DFT results

formula & space group & case & functional & remark & result & observed \\
\hline
cubic perovskite lead(II) zirconate & - & - & DFT (PBEsol) & - & theoretical VBM–CBM gap 2.33 eV & - \\
tetragonal SnCuO$_{2}$ & P4mm, No. 99 & - & PBE+D3(BJ) & - & density 5.831 g/cm3; mean nearest-neighbor separation 2.032 Å; cell parameter a 3.848 Å; cell parameter along the c axis 4.121 Å; average of the 4 shortest interatomic distances from the Cu site 1.955 Å & - \\
hexagonal BiPbAsI$_{2}$ & P-6m2, No. 187 & - & r2SCAN+rVV10 & - & V/N 44.8 A^3/atom & - \\
monoclinic GeSiO$_{4}$ & C2, No. 5 & - & DFT (PBE) & doubtful & directionally averaged hole effective mass (harmonic mean) 3.528 m0 & - \\
cubic strontium titanium trioxide & Pm-3m, No. 221 & - & DFT (PBE) & - & theoretical E$_{g}$ (direct) 2.214 eV & smallest direct gap 3.75 eV (cubic perovskite) \\
GdPd4As6 & C2/c & - & PBE+U & - & cell parameter a 8.575 Å; lattice constant b 8.519 Å; cell parameter along the c axis 12.04 Å; lattice angle β of the conventional cell 90.60 deg & - \\
rhombohedral GeSi$_{6}$C$_{6}$Sn & R3m, No. 160 & +2% axial strain in the [11-20] direction & DFT (PBE) & - & theoretical VBM–CBM gap 0.00 eV & - \\
rhombohedral Al$_{2}$SbAs & R3m, No. 160 & -2.4% (0001) biaxial strain & DFT (PBE) & - & lowest zone-center optical phonon frequency (negative if imaginary) 58.13 cm-1 & - \\
trigonal Co$_{2}$NiSi$_{6}$ & P-3m1, No. 164 & ε = +2.4% along [0001], all other strain components zero & DFT (PBE) & - & average DOS within approximately ±0.2 eV of the Fermi level 0.249 states/eV per atom; energy relative to the unstrained structure 6.993 meV/atom; uniaxial tensile stress (negative in compression) 7.324 GPa & - \\
monoclinic In$_{3}$Sn & Cm, No. 8 & - & DFT (PBEsol) & - & E$_{f}$ 0.08 eV per atom & - \\
VOCl & - & sheet, -1% biaxial strain in its plane & r2SCAN+rVV10 & - & electron affinity 5.55 eV & - \\
YNi2B2C & I4/mmm & - & DFT (PBEsol) & - & V/N 10.6 A^3/atom & - \\
trigonal Au$_{2}$BiScO$_{4}$ & P-3m1, No. 164 & -1.5% (0001) biaxial strain & SevenNet-l3i5 (machine-learned potential) & - & energy relative to the unstrained structure 2.554 meV/atom; mean in-plane stress σ$_{∥}$ (positive = tensile) -1.691 GPa & - \\
cubic Zn$_{2}$MnSi & Fm-3m, No. 225 & pressure: 12 GPa & DFT (r2SCAN) & - & net spin moment 0.94 μB/atom & - \\
tetragonal ScAlN$_{2}$ & P4/mmm, No. 123 & -0.8% (100) biaxial strain & PBE+D2 & - & V/N 10.0 A^3/atom & - \\
B1 carborundum & - & +2% (001) biaxial strain & GFN1-xTB (tight binding) & - & theoretical E$_{g}$ (direct) 5.177 eV & unstrained SiC (cubic, F-43m): smallest direct gap 6.0 eV (300 K) \\